Computed values

trigonal SrCuTeO6 (P312)
functional: r²SCAN
V/N: 13.6 Å3/atom

rhombohedral Pd2PtNi3 intermetallic (R-3m)
functional: LDA (VWN)
density of states within about 0.4 eV of the Fermi energy: 1.621 states/eV per atom
spin polarisation in the vicinity of the Fermi level: -50.17 %
largest atomic spin magnetic moment: 0.779 μ_B

rhombohedral Na3InCl6 (sodium indium chloride) (R3), under an applied pressure of 4 GPa
functional: GGA-PBEsol
V/N: 21.9 Å3/atom

LuCu2O4 (I41/a), -1% uniaxial strain along [001]
functional: GGA-PBEsol
V/N: 10.4 Å3/atom